{"compound": "K2Pt3", "space_group": "P-3m1", "method": "r²SCAN+rVV10", "volume [Å³/atom]": 34.9}
{"compound": "NaYCdF₆", "space_group": "P3", "method": "r²SCAN+rVV10", "volume [Å³/atom]": 11.8}